amorphous HfO2 with 6.7 OH per nm², C atom (in C12H33HfN4; bonded to 2 H, N and C; C-N 1.45 Å, C-C 1.52 Å; one of 3 alike) of reacted Hf(NEtMe)4 (turned into C12H33HfN4 (with H from the slab, on O)), coverage 0.42 per nm² / r2SCAN ΔSCF on r2SCAN+rVV10 geometries (remark: its lab check passed, but had no case like this; one small patch, and a learned potential made the glass; other products may be lower) / core-level C 1s binding energy (from the vacuum level of the adsorbate-free surface, calibrated to one measured line): 289.92 eV
F-terminated Si(100)-(2×1) (one F per dimer atom), C atom (in C4F5; bonded to 2 C and F) of reacted hexafluorobutadiene (split into C4F5 (on Si) and F (on Si)), at a coverage of 0.85/nm² / PBEsol ΔSCF on r2SCAN+rVV10 geometries (remark: its lab check passed, but had no case like this; other products may be lower) / core-level C 1s binding energy (from the vacuum level of the adsorbate-free surface, calibrated to one measured line): 293.09 eV
silylated SiO2 (α-cristobalite, (101) face) with 2.4 –OSi(CH₃)₃ and 2.4 residual OH per nm², C atom (in a molecule with no bond to the surface; bonded to 3 H and N; C-N 1.46 Å) of intact adsorbed Sn(NMe2)4, at a coverage of 0.61/nm² / HSE06 ΔSCF on r2SCAN+rVV10 geometries (remark: its lab check passed, but had no case like this; one of several forms of this termination; at best metastable, as a reacted form is lower) / core-level C 1s binding energy (from the vacuum level of the adsorbate-free surface, calibrated to one measured line): 289.77 eV
bare, unpassivated (10-10) AlN, C atom (bonded to O and 2 C) of intact adsorbed hexafluoroacetylacetone (enol), at a coverage of 1.08/nm² / PBEsol ΔSCF on r2SCAN+rVV10 geometries (remark: its lab check passed, but had no case like this; at best metastable, as a reacted form is lower; less sure, as electrons probably drifted into a level that the hole pulls down) / core-level C 1s binding energy (from the vacuum level of the adsorbate-free surface, calibrated to one measured line): 291.78 eV